Simulation summary

According to the study of a defect (r²SCAN+rVV10, against HSE06's band edges), a native H interstitial (Hᵢ) in Na₂BeH₄ (P2₁/m) has a ΔEf of the defect at midgap under optimal growth conditions for its formation of 1.11 eV.